Simulation summary

crystal, space group, case, theory, remark, result
AlN (aluminium nitride), No. 186, "Al primary knock-on atom (PKA), wz, primary knock-on atom with 4 N neighbours, 192 atoms, T = 0 K, launched along [-0.52 1 -0.48 0.13], 41° off a bond, passing 0.4 Å from the Al atom 3.1 Å downrange", r²SCAN molecular dynamics, not checked against measurements, stored defect energy after relaxation (61.6 eV PKA) 11.65 eV
Al3Ni2, No. 164, "D5₁₃ structure, uniaxial tension along [10-10], all other stress components relaxed", r2SCAN, -, relative change in volume ΔV/V_0 under 1% tensile strain 0.6 %; relative change in volume ΔV/V_0 under 2.5% tensile strain 1.4 %; relative change in volume ΔV/V_0 under 5% tensile strain 2.8 %; relative change in volume ΔV/V_0 under 7.5% tensile strain 4.1 %; relative change in volume ΔV/V_0 under 10% tensile strain 5.3 %; relative change in volume ΔV/V_0 under 12.5% tensile strain 6.4 %
surface reaction Ni(CH2CHCH2)(ads) + H(ads) → Ni(ads) + CH3CHCH2(ads) on Ni(111), -, -, optB88-vdW//rev-vdW-DF2, "the same calculation in rev-vdW-DF2 missed its lab check; the saddle is only one stage's, and another may be higher; DFT didn't follow the whole path", activation barrier with respect to the separately adsorbed reactants 0.89 eV
parallel bilayer of CdI2-type ZnI2 sliding from AbC AbC to AbC BcA stacking, -, "stacking notation starts at the bottom, capitals mark anions", rev-vdW-DF2, not checked against measurements; sensitive to the choice of valence shells, "interlayer binding energy (AbC AbC stacking) 14.05 meV Å⁻²; interlayer slip barrier from AbC AbC stacking 17.77 meV per unit cell; sliding barrier per area out of AbC AbC stacking 1.257 meV Å⁻²; barrier for layer sliding away from the AbC BcA registry 11.89 meV per unit cell; maximum lateral shear stress between the layers, starting from AbC AbC stacking 242 MPa"
amorphous GaZnO_x (Ga/Zn = 1/2), -, "Zn atom (bonded to 4 O; 2.90 Å from the defect) at interstitial H (charge +1; as a hydroxyl; nearest metals Zn at 2.3 Å, Zn at 2.5 Å, Ga at 2.6 Å, Zn at 2.8 Å and Zn at 2.9 Å)", r2SCAN, such values missed their lab check; a learned potential made the glass, QCC C_Q for Zn-67 24.6 MHz; EFG asymmetry parameter η 0.43
amorphous Ta2O5 surface bearing 4.7 OH groups per nm², -, "reaction O-H* + O-Zr(NMe2)3* → (O)2Zr(NMe2)2* + HNMe2 (later ligand exchange; following O-H* + Zr(NMe2)4 → O-Zr(NMe2)3* + HNMe2; the grafted Zr is bonded to two O and one OH of the surface), surface cell area 1.27 nm²", r²SCAN+rVV10, not checked against measurements; one patch of a glass that a learned potential made; the proton has already passed before the step; the starting fragment isn't quite the equation's, "reaction energy to the separated products 1.16 eV; ΔE_r to the adsorbed product state, prior to desorption 0.47 eV; energy needed to release the adsorbed product into the gas phase 0.69 eV"
"Ge-O bond breaking in the cluster Ge(GeH3)3-OGeH3, modelling the native oxide of germanium, by HCl in aqueous solution", -, "microsolvated by 3 additional H2O, c(preassociated etchant) = 1 mol/L, associative path", r²SCAN-D4/SMD//B3LYP-D4, "this method missed its lab check; the change with temperature is unreliable; rough, as its top isn't a saddle", decadic logarithm of the Eyring–Polanyi rate per bond in s⁻¹ at 80 °C with the pre-formed etchant complex at 1 mol dm⁻³ 5.6
protonolysis reaction Al(CH3)(NH2)Cl(g) + NH3(g) → Al(NH2)2Cl(g) + CH4(g), -, -, CCSD(T)//ωB97X-D3(BJ), -, ΔH_r(T = 298 K) -86.0 kJ mol⁻¹
Mo3Al8, No. 12, "N–vacancy complex (N_i–Va_Mo), V_Mo on the 2a site, β = 101° setting", r2SCAN, -, "ΔV_rel, 220-site supercell -0.8 Å3; nearest defect atom–Al distance 1.91 Å; distance from the N defect atom to the center of the vacant site 1.57 Å"
amorphous In-Zn oxide (In:Zn = 1:5), -, "O atom (bonded to 2 In and 2 Zn; 3.27 Å from the defect) at an O vacancy (charge 0; the missing O was bonded to 2 In and 2 Zn; nearest metals In at 1.5 Å, Zn at 2.0 Å, In at 2.5 Å, Zn at 2.5 Å and Zn at 3.3 Å)", HSE06 on r²SCAN geometries, such values missed their lab check; a learned potential made the glass; includes a lasting rearrangement of the glass, C_Q(¹⁷O) 3.49 MHz
interfacial Mg in the Ru(0001)/bcc-Ta(110) coincidence-lattice supercell, -, "solute on the most compressed Ru position, 1 solute per 0.76 nm² of interface area, 6:5 surface unit-cell matching, 19.5° relative rotation, Ta strains 0.2% and -1.8%", r2SCAN, "not checked against measurements; an idealized interface, with no sites tried inside the Ta", E_seg relative to a substitutional site in bulk Ru (negative if bound) -0.06 eV
amorphous InGaO_x (In/Ga = 3/1), -, "In atom (bonded to 5 O; 3.47 Å from the defect) at an O vacancy (charge 0; the missing O was bonded to 4 In; nearest metals In at 1.7 Å, In at 2.3 Å, In at 2.6 Å, In at 2.7 Å and Ga at 2.9 Å)", LAK on r²SCAN geometries, "such values missed their lab check, which had only other elements; a learned potential made the glass; it may ionize in a larger cell", ¹¹⁵In quadrupolar coupling constant C_Q -157 MHz
"cleavage of the Ga–O bond in the Ga(OH)2(H2O)–OZn(OH)(H2O)2 cluster (a model of In, Ga, Zn or Sn oxide, e.g. IGZO or ITO) by aqueous HCl", -, "pathway with the new ligand coordinating to the metal first, 3 additional explicit waters, preformed etchant complex at 1 mol/L", LC-ωPBE-D3(BJ)/SMD//B3LYP-D4, "this method missed its lab check; includes the metal's uptake of water; the metal may hold too few waters; forms with a further bridge, which can be much lower, were left out", "G(reactant complex) − G(separated reactants) at 25 °C -63.0 kJ mol⁻¹; first transition-state free energy referenced to the reactants at infinite separation (gallium–chlorine bond formation, 25 °C) -36.2 kJ mol⁻¹; intermediate free energy referenced to the free reactants (bond not yet broken, entering group other than water bonded to the metal, 25 °C) -45.3 kJ mol⁻¹; Gibbs energy ΔG of the post-reactive complex relative to the reactants at infinite separation (25 °C) -38.2 kJ mol⁻¹"
bare Pt(111), -, "ordered monolayer of the phosphonic acid C8H19O3P (R-PO(OH)2 → RPO3* + H2, R = octyl), 3.75 molecules per nm², 1 per cell", optB88-vdW on rev-vdW-DF2 geometries, not checked against measurements, grafting energy per molecule from the vapour onto the ungrafted surface (favourable when negative) -0.70 eV
"Ga-doped m-ZrO2 (P21/c), 12.5 cat% Ga, with 3.12% compensating O vacancies", -, "in-plane lattice fixed to the polar phase's (111) plane at 0% biaxial strain, most stable orientation of this phase, one Zr28Ga4O62 special quasirandom structure", r²SCAN+rVV10, not checked against measurements; the monoclinic phase is strongly distorted, shortest lattice parameter of the pseudocubic cell 5.079 Å; second-longest pseudocubic lattice parameter 5.163 Å; longest pseudocubic axis 5.405 Å
"Si(111), with one OH on each top Si atom", -, "band of the antisymmetric Si-O stretch of O bonded to two Si (one mode per cell) at the reacting site after the step O-H* + SiMe3(NMe2) → O-SiMe3* + HNMe2, 1.2 nm² cell", r²SCAN+rVV10, an idealized termination; the product may have lower forms, bond length averaged over the stretching bonds 1.640 Å; longitudinal Cartesian force constant between the bonded atoms 23.9 eV/Å²